Simulation summary

| formula | case | method | remark | result |
|---|---|---|---|---|
| C-for-Si substitution at the commensurate tetragonal MoSi2(110)/bcc Ta(110) interface | one solute atom per 1.06 nm², matched at 3:7 surface cells, rotated by 24.7°, Ta strained by 1.4% and -3.1% | r2SCAN | not checked against measurements; an idealized interface, with no sites tried inside the Ta; the solute relaxes over 1 Å off that site | segregation energy from a substitutional site in bulk MoSi2 (negative if bound) (most stable site) -2.00 eV |
| MoSi2 (C11b) (211) twin boundary with W on Si sites | substituting for Si 1.2 Å from the boundary plane, one solute atom per 0.85 nm² | r2SCAN | not checked against measurements | segregation energy from a substitutional site in bulk MoSi2 (negative if bound) -1.58 eV |